First-principles data

When a neutral Ge vacancy (site 1 of 6) in SnGe (P3m1) (36-atom cell) is calculated with SG4, the density of states within about 0.4 eV of the Fermi level is 0.269 states/eV per atom.
When Ge substituting for C (site 1 of 3) in Zr6C5 (C2/m) (1 in 15) is calculated with r2SCAN, the density of states within about 0.4 eV of the Fermi level is 0.268 states/eV per atom.
We ran r2SCAN on substitutional Pd on the Co site in Heusler MnCo2Si (Fm-3m, no. 225) (1 in 16) and found that its density of states within about 0.4 eV of the Fermi level is 0.275 states/eV per atom, its spin polarisation near the Fermi level is 86.63 %, its net spin moment of the cell is 41 μB and its largest spin moment on one atom is 3.266 μB.
When a neutral Cu vacancy defect in Mg-Ag-Cu compound Mg3AgCu2 (P4/mmm, no. 123) (24-atom cell) is calculated with optB88-vdW, the density of states within about 0.4 eV of the Fermi level is 0.326 states/eV per atom.
When a neutral H interstitial defect in Ca-Mg-Ag compound Ca3Mg2Ag (C2/m, no. 12) (36-atom cell) is calculated with r2SCAN+rVV10, the density of states within about 0.4 eV of the Fermi level is 0.693 states/eV per atom.
We ran MS-B86bl on Cu substituting for Al in AlB2 (P6/mmm) (1 in 8) and found that its density of states within about 0.4 eV of the Fermi level is 0.130 states/eV per atom.
When Nb9Te16Se2 (P1, no. 1) (close pair) is calculated with vdW-DF2, the density of states within about 0.4 eV of the Fermi level is 0.487 states/eV per atom.
We ran r2SCAN+D3(BJ)-ATM on Sr3TaTi2O9 (P-3m1) and found that its density of states within about 0.4 eV of the Fermi level is 0.203 states/eV per atom.
When substitutional Zr on the La site in La-Ag-Al compound LaAg2Al3 (P6/mmm, no. 191) (1 in 9) is calculated with HSE06, the density of states within about 0.4 eV of the Fermi level is 0.239 states/eV per atom.
When the Nb-Ni-Cu compound Nb2Ni9Cu (P4/mmm, no. 123) is calculated with r2SCAN+rVV10, the density of states within about 0.4 eV of the Fermi level is 0.670 states/eV per atom.
When a neutral Zr vacancy defect (site 1 of 3) in ordered Zr0.875Ti0.125N (P4/mmm, no. 123) (32-atom cell) is calculated with r2SCAN, the density of states within about 0.4 eV of the Fermi level is 0.342 states/eV per atom.
We ran r2SCAN on substitutional Zn on the Ga site in Sc-Ag-Ga compound Sc2Ag3Ga2 (C2/m, no. 12) (1 in 8) and found that its density of states within about 0.4 eV of the Fermi level is 0.524 states/eV per atom.
We ran PBEsol on the Pt-Au compound Pt3Au (Pm-3m, no. 221) and found that its density of states within about 0.4 eV of the Fermi level is 1.118 states/eV per atom, its shear modulus (Hill average) is 63.64 GPa, its Young's modulus (Hill average) is 176.4 GPa, its Poisson's ratio (Hill average) is 0.386, its longitudinal speed of sound in a polycrystal is 4.040 km/s and its transverse speed of sound in a polycrystal is 1.741 km/s.
When a neutral Si-on-Ge antisite (site 3 of 5) in Sn4SiGe5 (Cm) (30-atom cell) is calculated with optB88-vdW, the density of states within about 0.4 eV of the Fermi level is 0.101 states/eV per atom.
When Hf4Ir4Co2Ni2AlGa3 (Fmm2) is calculated with r2SCAN, the density of states within about 0.4 eV of the Fermi level is 0.415 states/eV per atom, the spin polarisation near the Fermi level is 26.66 % and the largest spin moment on one atom is 1.413 μB.
When a neutral Pd vacancy defect (next to 2 Bi, 8 Pd and 2 Ti) in Ti-Pd-Bi compound TiPd6Bi (P4/mmm, no. 123) (32-atom cell) is calculated with r2SCAN+SOC, the density of states within about 0.4 eV of the Fermi level is 0.498 states/eV per atom.
When substitutional S on the B site in yttrium iridium boride (YIr3B2) (P6/mmm, no. 191) (1 in 12) is calculated with OFR2, the density of states within about 0.4 eV of the Fermi level is 0.329 states/eV per atom.
We ran r2SCAN+rVV10 on lanthanum iridium cobalt silicide (La2Ir3CoSi4) (P-4m2, no. 115) and found that its density of states within about 0.4 eV of the Fermi level is 0.450 states/eV per atom.
When the Mn-Fe-Co-Ni compound MnFeCo2Ni4 (P4/mmm, no. 123) is calculated with WC, the density of states within about 0.4 eV of the Fermi level is 1.099 states/eV per atom, the spin polarisation near the Fermi level is -19.02 % and the largest spin moment on one atom is 2.958 μB.
When a neutral W-on-Mo antisite defect (next to 4 Mo and 4 W) in Nb-W-Mo compound NbW2Mo3 (Cmmm, no. 65) (36-atom cell) is calculated with PBEsol, the density of states within about 0.4 eV of the Fermi level is 0.484 states/eV per atom.
We ran r2SCAN on substitutional Ni on the Pt site (site 3 of 4) in Pt-Pd-Au compound Pt9Pd2Au (P4/mmm, no. 123) (1 in 36) and found that its density of states within about 0.4 eV of the Fermi level is 1.306 states/eV per atom, its spin polarisation near the Fermi level is -10.41 % and its largest spin moment on one atom is 1.138 μB.
We ran TM on a neutral Pt vacancy defect (site 1 of 3) in Pt-Sn compound Pt5Sn (Cmmm, no. 65) (36-atom cell) and found that its density of states within about 0.4 eV of the Fermi level is 0.737 states/eV per atom.
We ran r2SCAN+SOC on a neutral Se vacancy (site 1 of 2) in Sc4Se3S (Cmmm) (32-atom cell) and found that its density of states within about 0.4 eV of the Fermi level is 0.511 states/eV per atom.
We ran r2SCAN-L on manganese copper cobalt selenide (Mn2CuCoSe4) (P-42m, no. 111) (remark: doubtful) and found that its density of states within about 0.4 eV of the Fermi level is 0.361 states/eV per atom, its spin polarisation near the Fermi level is 95.39 % and its largest spin moment on one atom is 3.785 μB.
When a neutral Zn-on-La antisite in La2MnZnN (P4/mmm) (30-atom cell) is calculated with r2SCAN, the density of states within about 0.4 eV of the Fermi level is 0.597 states/eV per atom, the net spin moment of the cell is 0.001 μB and the largest spin moment on one atom is 3.180 μB.
We ran r2SCAN on Cd substituting for In in Zr4InGe (P4/mcc) (12.5% Cd) (remark: doubtful) and found that its density of states within about 0.4 eV of the Fermi level is 0.795 states/eV per atom.
We ran r2SCAN-L on Zr6AlGaN2 (Amm2) and found that its density of states within about 0.4 eV of the Fermi level is 0.589 states/eV per atom.
When substitutional Zr on the Al site in tetragonal Pt3Al (P4/mbm, no. 127) (1 in 8) is calculated with vdW-DF-C09, the density of states within about 0.4 eV of the Fermi level is 0.563 states/eV per atom.
When substitutional Au on the Pd site (site 2 of 2) in Ca-Pd-In compound CaPd6In6 (Immm, no. 71) (16.7% Au) is calculated with HSE06, the density of states within about 0.4 eV of the Fermi level is 0.404 states/eV per atom.
We ran r2SCAN on Hf4ZrCN4 (I4mm, no. 107) (remark: doubtful) and found that its density of states within about 0.4 eV of the Fermi level is 0.253 states/eV per atom.
We ran SOGGA on substitutional Ga on the Al site (5-fold site) in barium magnesium aluminum germanide (Ba2MgAl3Ge4) (C222, no. 21) (1 in 9) and found that its density of states within about 0.4 eV of the Fermi level is 0.317 states/eV per atom.
We ran LDA on a neutral Bi vacancy defect in Bi2AsSe (R-3m, no. 166) (28-atom cell) and found that its density of states within about 0.4 eV of the Fermi level is 0.419 states/eV per atom.